KLaRu2O6 in P4/mmm, +2.4% uniaxial strain along [001], other dimensions held; DFT-PBE; density of electronic states g(E) within roughly 0.2 eV on either side of the Fermi level: 0.644 states/eV per atom; strain energy: 4.097 meV/atom; uniaxial tensile stress (negative in compression): 4.309 GPa
Zr3SiO8 in No. 215, lattice fixed to that of Zr3TiO8; DFT-PBEsol; mean NN distance: 1.917 Å; ⟨d⟩ from the Si site to its 4 NNs: 1.690 Å
Bi3SbTe6 in Pm, +1.5% biaxial strain in the (001) plane; SevenNet-0+D3(BJ) (machine-learned potential); strain energy: 1.933 meV/atom; mean in-plane stress σ_∥ (positive = tensile): 0.611 GPa
Co3Pd2Ni3 in No. 6, +2% (001) biaxial strain; DFT-PBE; atomic volume: 12 A^3/atom